Computed values

We ran hybrid DFT (HSE06) on RbCdBiBrCl5 (No. 1) and found that its energy of mixing from RbCdBiBr6 and RbCdBiCl6 in the P312 structure is 0.149 meV/atom.